Calculated properties

HSE06 run on Y₄C₅ (space group Pbam, No. 55), yttrium-site zirconium (5-fold site), substituted fraction x = 1/16 finished: energy of substitution = -0.64 eV
SevenNet-0+D3(BJ) (machine-learned potential) run on Cu₂ZnSnSe₄ (space group I4̄2m, No. 121), copper-site gallium, substituted fraction x = 1/10 finished: energy of substitution = -0.47 eV
LDA run on Ga₂Al₃N₅ (space group Imm2, No. 44), gallium-site silicon, substituted fraction x = 1/10 (remark: doubtful: it includes the strain energy of another functional's geometry) finished: energy of substitution = 0.07 eV
r²SCAN run on Ba₃SrPt (space group R3̄m, No. 166), strontium-site europium, substituted fraction x = 1/7 (remark: doubtful: it includes the strain energy of another functional's geometry) finished: energy of substitution = 0.21 eV
r2SCAN+rVV10 run on antiferrodistortive SrTiO₃, titanium-site cobalt, substituted fraction x = 1/8 finished: energy of substitution = 8.19 eV
HSE06 run on NbCo₃Al₂ (space group P4/mmm, No. 123), aluminum-site germanium, substituted fraction x = 1/8 (remark: doubtful: it includes the strain energy of another functional's geometry) finished: energy of substitution = 0.54 eV
HSE06 run on Cu₂HgSnSSe₃ (space group Cm, No. 8), selenium-site bismuth (site 1 of 2), substituted fraction x = 1/12 (remark: doubtful: it includes the strain energy of another functional's geometry) finished: energy of substitution = 1.66 eV
r²SCAN run on Cd₂SnO₄ (space group Pbam, No. 55), cadmium-site lithium, substituted fraction x = 1/8 finished: energy of substitution = 0.56 eV
HSE06 run on CsYZnTe3 (space group Cmcm), Bi substituting for Te (6-fold site), 1 in 18 finished: energy of substitution = 2.67 eV
PBEsol run on La₃Fe₂Sn₇ (space group P2/m, No. 10), lanthanum-site calcium (next to 4 Fe and 10 Sn), substituted fraction x = 1/6 finished: energy of substitution = 0.75 eV
LDA run on GeAs₂Te₄ (space group R3̄m, No. 166), germanium-site chlorine, substituted fraction x = 1/4 (remark: doubtful: it includes the strain energy of another functional's geometry) finished: energy of substitution = -0.02 eV
r²SCAN run on ZrRhNiIn (space group F4̄3m, No. 216), indium-site silver, substituted fraction x = 1/8 finished: energy of substitution = 1.12 eV
r²SCAN run on IrCuAl2 (space group Cmme), Cd substituting for Al (12-fold site), 1 in 24 (remark: doubtful) finished: energy of substitution = 1.66 eV
PBEsol run on Ag4Cu3Al (space group R3m), Au substituting for Ag (site 1 of 4), 1 in 16 finished: energy of substitution = -0.26 eV
r²SCAN run on Ta2AuAl (space group Immm), Cu substituting for Au, 1 in 9 finished: energy of substitution = 0.71 eV
r²SCAN run on Ga₃Al₅As₆Sb₂ (space group Cm, No. 8), antimony-site tin (next to 3 Al and 1 Ga), substituted fraction x = 1/6 finished: energy of substitution = 1.17 eV
HSE06 run on Ca₂Bi₂O₇ (space group Imma, No. 74), bismuth-site arsenic (site 1 of 2), substituted fraction x = 1/8 (remark: doubtful: it includes the strain energy of another functional's geometry) finished: energy of substitution = -1.45 eV
LDA run on CdHgTe₂ (space group P3m1, No. 156), mercury-site antimony, substituted fraction x = 1/9 (remark: doubtful) finished: energy of substitution = 1.60 eV
HSE06 run on Ga₄PAs₂Sb (space group Pm, No. 6), arsenic-site selenium (site 1 of 2), substituted fraction x = 1/8 (remark: doubtful) finished: energy of substitution = 0.58 eV
r²SCAN run on MgZn₃SSe₃ (space group Cm, No. 8), magnesium-site antimony, substituted fraction x = 1/4 finished: energy of substitution = 4.58 eV
r²SCAN run on BaLaAgS3 (space group Cmcm), Br substituting for S (5-fold site), 1 in 18 finished: energy of substitution = 0.81 eV
HSE06 run on Mg₂ScNbO₆ (space group R3, No. 146), niobium-site ruthenium, substituted fraction x = 1/4 (remark: doubtful: it includes the strain energy of another functional's geometry) finished: energy of substitution = 6.76 eV
HSE06 run on rhombohedral Bi₂Se₃ (space group R3̄m, No. 166), bismuth-site iridium, substituted fraction x = 1/14 (remark: doubtful: it includes the strain energy of another functional's geometry) finished: energy of substitution = 0.66 eV
HSE06 run on MoVSe₂Te₂ (space group P3m1, No. 156), vanadium-site tantalum, substituted fraction x = 1/4 (remark: doubtful: it includes the strain energy of another functional's geometry) finished: energy of substitution = -0.37 eV
LDA run on Zr₃O (space group P6₃22, No. 182), oxygen-site fluorine, substituted fraction x = 1/6 (remark: doubtful: it includes the strain energy of another functional's geometry) finished: energy of substitution = 2.11 eV
HSE06 run on K₂YScTe₄ (space group P2/m, No. 10), tellurium-site iodine (next to 3 K, 1 Sc and 2 Y), substituted fraction x = 1/16 (remark: doubtful: it includes the strain energy of another functional's geometry) finished: energy of substitution = 0.71 eV
PET-OMat-S (machine-learned potential) run on Ge₃SiC (space group Cm, No. 8), carbon-site boron (next to 3 Ge and 1 Si), substituted fraction x = 1/6 finished: energy of substitution = -0.97 eV
r²SCAN run on chalcopyrite CdSnAs₂, tin-site indium, substituted fraction x = 1/8 (remark: doubtful) finished: energy of substitution = 0.11 eV
HSE06 run on PdGeS₃ (space group C2/m, No. 12), germanium-site gallium, substituted fraction x = 1/6 (remark: doubtful: it includes the strain energy of another functional's geometry) finished: energy of substitution = 0.66 eV
PET-OMat-S (machine-learned potential) run on Mg₂Cd₃Se₂Te₃ (space group Cm, No. 8), tellurium-site antimony (site 2 of 3), substituted fraction x = 1/9 finished: energy of substitution = 1.51 eV
r²SCAN run on Sc₂Pd (space group Fd3̄m, No. 227), scandium-site magnesium (14-fold site), substituted fraction x = 1/16 finished: energy of substitution = 0.31 eV
HSE06 run on ZrCuGa (space group F4̄3m, No. 216), zirconium-site hafnium, substituted fraction x = 1/8 finished: energy of substitution = 0.27 eV